Calculated properties

Formula & Space group & System & Theory & Remark & Surface energy [J/m2] & observed \\
\hline
InGaBAs3 & P3m1 & (11-20) surface, 7.9 Å film & GGA-PBE & - & 0.21 & - \\
low cristobalite (SiO$_{2}$) & - & (001) slab, slab thickness = 7.1 Å & r2SCAN+D4 & doubtful: it includes the strain energy of another functional's geometry & 2.21 & SiO2 (phase not stated): mean surface energy 0.307 J/m² (silica) \\
epsilon-Cu$_{3}$Sn & Pmmn & (100) slab, slab thickness = 6.3 Å & PW91 & doubtful: it includes the strain energy of another functional's geometry & 0.69 & - \\
alpha-Ga$_{2}$O$_{3}$ & - & (0001) slab, slab thickness = 13.5 Å & rSCAN & doubtful: it includes the strain energy of another functional's geometry & 1.27 & - \\
α-cristobalite GeO2 & P41212 & (001) surface, 9.0 Å film & GGA-PBEsol & - & 1.55 & - \\
monoclinic GaAl$_{3}$As$_{3}$Sb & Cm & (010) slab, slab thickness = 8.1 Å & PBE+D3(BJ) & doubtful: it includes the strain energy of another functional's geometry & 0.87 & - \\
monoclinic Ga$_{3}$AlAs$_{3}$Sb & Cm & (010) slab, slab thickness = 6.1 Å & MACE-MPA-0 (machine-learned potential) & - & 0.53 & - \\
tetragonal RuCoNiCu & I$\bar{4}$m2 & (100) slab, slab thickness = 7.1 Å & DFT-LDA & doubtful: it includes the strain energy of another functional's geometry & 2.84 & - \\
trigonal MnFeTe$_{2}$ & P$\bar{3}$m1 & (10$\bar{1}$0) slab, slab thickness = 7.2 Å & SevenNet-l3i5 (machine-learned potential) & - & 0.33 & - \\
AlB2-type NbB2 & P6/mmm & (11-20) surface, 9.3 Å film & GGA-PBEsol & - & 2.97 & - \\
ilmenite-type LiAsO$_{3}$ & - & (11$\bar{2}$0) slab, slab thickness = 9.6 Å & DFT-LDA & - & 1.30 & - \\
hexagonal SrPtAs & P6$_{3}$/mmc & (11$\bar{2}$0) slab, slab thickness = 4.3 Å & DFT-LDA & doubtful: it includes the strain energy of another functional's geometry & 0.92 & - \\
PtNiGeSi & P4mm & (110) surface, 4.8 Å film & DFT-LDA & doubtful: it includes the strain energy of another functional's geometry & 1.06 & - \\
rhombohedral CuScO$_{2}$ & - & (10$\bar{1}$0) slab, slab thickness = 3.7 Å & GGA-PBE & doubtful: it includes the strain energy of another functional's geometry & 2.03 & - \\
orthorhombic SnHf$_{3}$O$_{8}$ & Immm & (001) slab, slab thickness = 6.8 Å & SevenNet-0 (machine-learned potential) & - & 0.88 & - \\
NaMnSb & P4/nmm & (100) surface, 6.5 Å film & MACE-MPA-0 (machine-learned potential) & not the ground state & 0.51 & - \\
hexagonal Mg$_{4}$PBr$_{5}$ & P$\bar{6}$2m & (10$\bar{1}$0) slab, slab thickness = 6.8 Å & CHGNet 0.3.0 (machine-learned potential) & - & 0.07 & - \\
InGa2Al2As5 & R3m & (11-20) surface, 4.1 Å film & GGA-PBE & doubtful: it includes the strain energy of another functional's geometry & 0.44 & - \\
tetragonal Nb$_{3}$NiZn & I4mm & (110) slab, slab thickness = 7.0 Å & GGA-PBE & - & 1.86 & - \\
Mg4SSe3 & P-6m2 & (11-20) surface, 6.7 Å film & PET-OMat-S (machine-learned potential) & - & 0.41 & - \\
orthorhombic Cd$_{3}$S$_{2}$Se & Imm2 & (010) slab, slab thickness = 12.6 Å & DFT-LDA & doubtful: it includes the strain energy of another functional's geometry & 0.50 & - \\
LuReNiAl & F-43m & (110) surface, 8.9 Å film & PBE+rVV10L & doubtful: it includes the strain energy of another functional's geometry & 1.37 & - \\
trigonal CSi$_{2}$ & P3m1 & (11$\bar{2}$0) slab, slab thickness = 8.0 Å & PET-OMat-S (machine-learned potential) & - & 1.25 & - \\
W & - & (111) slab, slab thickness = 5.5 Å & GGA-PBE & doubtful: it includes the strain energy of another functional's geometry & 3.60 & W (Im-3m): mean surface energy 2.9 J/m² \\